Simulation summary

We ran DD-RSH-CAM on an interstitial C atom (C_{i}) in triclinic Ge4Se3S (No. 2) (ordered alloy) and found that its distance between C and its nearest neighbor S in the +2 charge state is 1.79 Å, its distance between C and its nearest neighbor S in the +1 charge state is 1.77 Å, its distance between C and its nearest neighbor S in the 0 charge state is 1.78 Å and its distance between C and its nearest neighbor S in the -2 charge state is 1.75 Å. We ran r²SCAN+rVV10 on one Ta atom on free-standing monolayer 1H-WS2 with two neighbouring empty S columns (where it lands, in a periodic sheet of 77 atoms) and found that its HOMO energy referenced to vacuum at the atom-bearing face is -4.93 eV and its E_LUMO vs. vacuum level on the side with the atom is -4.53 eV.